| Compound | Symmetry | Functional | Result |
|---|---|---|---|
| Zr$_3$TiS$_8$ | R$\bar{3}$m | r2SCAN+rVV10 | rms displacement of Zr along c at 298 K 0.163 Å; root-mean-square displacement of zirconium perpendicular to the c axis at 298 K 0.085 Å; rms displacement of Ti along c at 298 K 0.143 Å; root-mean-square displacement of titanium perpendicular to the c axis at 298 K 0.097 Å; rms displacement of S along c at 298 K 0.113 Å; root-mean-square displacement of sulfur perpendicular to the c axis at 298 K 0.096 Å |
| Y$_3$Cu$_4$Si$_4$ | Immm | r²SCAN | rms displacement of Y along the a axis at 298 K 0.066 Å; rms displacement of Y along the b axis at 298 K 0.076 Å; rms displacement of Y along c at 298 K 0.065 Å; rms displacement of Cu along the a axis at 298 K 0.092 Å; rms displacement of Cu along the b axis at 298 K 0.082 Å; rms displacement of Cu along c at 298 K 0.101 Å |
| HfAu | P4/nmm | r²SCAN | rms displacement of Hf along c at 298 K 0.064 Å; root-mean-square displacement of hafnium perpendicular to the c axis at 298 K 0.065 Å; rms displacement of Au along c at 298 K 0.073 Å; root-mean-square displacement of gold perpendicular to the c axis at 298 K 0.078 Å |
| Ca$_5$Ge$_2$P$_6$ | Pbam | r²SCAN | rms displacement of Ca along the a axis at 298 K 0.098 Å; rms displacement of Ca along the b axis at 298 K 0.097 Å; rms displacement of Ca along c at 298 K 0.099 Å; rms displacement of Ge along the a axis at 298 K 0.083 Å; rms displacement of Ge along the b axis at 298 K 0.087 Å; rms displacement of Ge along c at 298 K 0.085 Å |